amorphous InGaZnO4 of low density (5.53 g/cm³), metal with a share of the trapped electrons at interstitial H (charge -1; with two electrons trapped on metals)
functional: LAK ΔSCF on r2SCAN geometries
remark: not checked against measurements; a learned potential made the glass; most sites may ionize in a larger cell; some sites include a lasting rearrangement of the glass; most sites are probably less stable than at charge +1
1-standard-deviation spread of the Zn 2p XPS chemical shift over the 8 sites at which that atom is zinc: 0.20 eV

amorphous indium-zinc oxide (1:3 In:Zn), nearest metal to an H on metal at an O vacancy holding one H (charge +1)
functional: LAK ΔSCF on r2SCAN geometries
remark: not checked against measurements; a learned potential made the glass; some sites aren't minima in HSE06; some sites include a lasting rearrangement of the glass
1-standard-deviation spread of the Zn 2p XPS chemical shift over the 12 sites at which that atom is zinc: 0.28 eV

amorphous multicomponent oxide with In, Ga and Zn cations in a mole ratio of 1:1:2, metal atom (of those within 4 Å) whose 1s level changes most at an O vacancy (charge +2)
functional: r2SCAN ΔSCF
remark: not checked against measurements; a learned potential made the glass; some sites include a lasting rearrangement of the glass
1-standard-deviation spread of the Zn 2p XPS chemical shift over the 9 sites at which that atom is zinc: 0.15 eV